* Ba3InSe4Cl (I4/mcm), (112) surface: DFT (r2SCAN) surface energy per unit area 0.42 J m⁻²
* ScVP (No. 62), (101) surface plane: DFT (r2SCAN) surface energy per unit area 1.72 J m⁻²
* C15 CaPd2 (Fd-3m), (111) surface: DFT (r2SCAN) surface energy per unit area 1.23 J m⁻²
* beta-AgGaO2, (320) surface plane: DFT (r2SCAN) (remark: may be polar) surface energy per unit area 1.03 J m⁻²